Simulation summary

| crystal | space group | system | method | remark | result |
|---|---|---|---|---|---|
| HfO2:Sn (Pca2₁, Sn on 6.25% of cation sites) | - | (111) film at +2% biaxial strain, one quasi-random Hf30Sn2O64 cell, single domain, axis 1 the long one and 3 along the polarization as counted from fluorite | r2SCAN+rVV10 | not checked against measurements | elastic stiffness constant C11 256 GPa; elastic stiffness constant C22 383 GPa; elastic stiffness constant C33 377 GPa; elastic stiffness constant C23 108 GPa; elastic stiffness constant C13 51 GPa; elastic stiffness constant C12 87 GPa |
| SrPdTl2 intermetallic | Cmcm, orthorhombic | r2SCAN structure, axes a < c < b | LAK + Boltzmann transport with a constant mean free path | not checked against measurements | transverse orbital magnetoresistance Δρ/ρ at Bλ = 100 T nm (averaged over three axes) 3.1 %; transverse orbital magnetoresistance Δρ/ρ at Bλ = 1000 T nm (averaged over three axes) 63 %; longitudinal orbital MR ratio [ρ(B) − ρ(0)]/ρ(0) at Bℓ = 100 T nm, three-axis mean 1.4 %; longitudinal orbital MR ratio [ρ(B) − ρ(0)]/ρ(0) at Bℓ = 1000 T nm, three-axis mean 20 % |
| gaseous FeOF2⁺ | - | quartet, cation of: difluorooxoiron | ωB97M-V//ωB97X-D3(BJ) | the doublet is spin-contaminated, so the true gap may differ much; a ground state's spin is unsure; spin-contaminated | doublet–quartet electronic energy gap (E_D − E_Q) 0.53 eV |
| Al2O3/Al0.25Ga0.75N(0001) | - | Al atom (bonded to 4 N at 1.89 to 1.91 Å; 6.0 Å into the Al0.25Ga0.75N from the interface at the Ga face (0001) of Al0.25Ga0.75N) in a stack | PBEsol ΔSCF on HSE06 geometries | atoms' shifts narrowly missed their lab check; one small model of the interface; the glass has partly ordered; the frozen core made Al's shifts 12% off in test molecules | E_B − ⟨E_B⟩ for Al 2p (average taken inside the Al0.25Ga0.75N) -0.01 eV; Al 2p XPS shift (initial-state part, referenced to the average peak position inside the Al0.25Ga0.75N) -0.01 eV; final-state contribution to the Al 2p core-level shift relative to the mean line inside the Al0.25Ga0.75N 0.00 eV |
| amorphous-phase SrTiO3 | - | reaction Sr-O + H2O → Sr-OH + H-O of one molecule with one Sr-O bond, at one 2.63 Å bond picked for a low transition state, with the attacked Sr bonded to 7 O, and the leaving O to 1 Ti and 3 Sr at angles of 90°, 118° and 145° to the bond | r2SCAN on r2SCAN+rVV10 geometries | barely checked against measurements; a learned potential made the glass; other bonds change too; probably about 0.2 eV too low, to judge by coupled cluster on molecules; the search is unsure in glasses with a metal; the attacked bond doesn't fully break | ΔE‡ (relative to the separated gas molecule and glass) -0.85 eV |
| pristine Pt(111) | - | tricarbonyl(cycloheptatriene)molybdenum adsorbed, 1.07 nm² cell | rev-vdW-DF2//r2SCAN+rVV10 | this method missed its lab check on desorption; a lower, reacted state exists; crowded by its periodic images; its electronic state is in doubt; the adsorbed molecule has a nearly broken bond | adsorption energy for molecular (undissociated) adsorption, negative if favorable -3.55 eV |
| pristine Ru(0001) | - | reaction Ti(NMe2)4 → C8H23N4Ti* + H* (by C-H scission; Ti(NMe2)4 = tetrakis(dimethylamido)titanium), 1.01 nm² cell | rev-vdW-DF2//r2SCAN+rVV10 | not checked against measurements | reaction energy from the separated reactants to the adsorbed products -3.58 eV |
| titanium boride TiB2 | P6/mmm, hexagonal | Co interstitial migration | r2SCAN | - | q_Bader(Co) at the transition state -0.49 e; local magnetic moment on Co in the transition state 0.0 Bohr magnetons; relaxation volume at the saddle point 15.7 Å³; minimum Co-B distance at the transition state 1.88 angstrom; minimum Co-Ti distance at the transition state 1.92 angstrom |
| bond-breaking step H2O* → OH* + H* on fluorine-precovered molybdenum (110), 10.7 F nm⁻² | - | 1.12 nm² cell | rev-vdW-DF2 | this method missed its lab check on clean surfaces' barriers; the layer has a lower arrangement that the search missed; the barrier may be too high, as the path starts above the reactants' lowest state; any barrier to entering the layer is left out | E_a,app (from the gas-phase reactant) -0.06 eV |
| dissociation of adsorbed CN into adsorbed C and N atoms on the Al/Ir-terminated IrAl(110) surface | - | - | harmonic transition-state theory on r2SCAN+rVV10//rev-vdW-DF2 | the same calculation in rev-vdW-DF2 missed its lab check on barriers | log10(k_f/s⁻¹) at 200 °C -14.7; log10(k_f/s⁻¹) at 300 °C -9.9; log10(k_f/s⁻¹) at 400 °C -6.6; log10(k_rev/s⁻¹) at 300 °C, per site at unit coverages 0.1 |
| the aqueous cleavage of the Si-O bond of Si(OH)3-OH by F⁻ with NH4⁺ | - | 3 further explicit waters, etchant at 1 mol/L, its parts already together, associative path | r2SCAN-D4/SMD//B3LYP-D4 | this method missed its lab check | ΔG‡(25 °C, largest rise from reactants or any earlier minimum) 50.3 kJ mol⁻¹; log10 of the Eyring rate constant per bond (s⁻¹) at 25 °C and 1 M preassociated etchant 4.0 |
| reaction Cu(Cp)* → Cu(cyclo[CCHCHCHCH])* + H* on Al-terminated θ-CuAl2(001) | - | - | harmonic transition-state theory on optB88-vdW//rev-vdW-DF2 | the same calculation in rev-vdW-DF2 missed its lab check on barriers | log10(k_f/s⁻¹) at 200 °C -0.9; log10(k_f/s⁻¹) at 300 °C 1.4; log10(k_f/s⁻¹) at 400 °C 3.0; log10(k_rev/s⁻¹) at 300 °C, per site at unit coverages 1.4 |